Simulation summary

r2SCAN+rVV10 run on Sn2P2S6 in C2/m, no. 12 finished: mean Bader charge (Sn) = 1.09 e, mean Bader charge (P) = 1.38 e, mean Bader charge (S) = -0.82 e
r2SCAN meta-GGA run on hafnium zirconium carbide (Hf4ZrC4) in I4/m, no. 87 finished: mean Bader charge (Hf) = 1.81 e, mean Bader charge (Zr) = 1.49 e, mean Bader charge (C) = -2.18 e